Computed values

r2SCAN ΔSCF gives an O atom (of a hydroxyl; neighbours Zn at 1.99 Å (which has 4 O), In at 2.32 Å (6 O); H at 0.962 Å; 0.96 Å from the defect) at interstitial H (charge -1; as a hydroxyl; nearest metals Zn at 2.5 Å, Ga at 2.7 Å, Ga at 2.8 Å, Zn at 2.8 Å and In at 2.9 Å) in amorphous InGaZnO4 (cooled at 3 K/ps) (remark: a learned potential made the glass; metals trap two of the electrons, and in HSE06 such forms are almost never as stable as charge +1; without the cell's charged background, about 0.2 eV higher per unit of positive charge) a XPS chemical shift ΔE_b of the O 1s level relative to its mean in the defect-free film of 0.26 eV.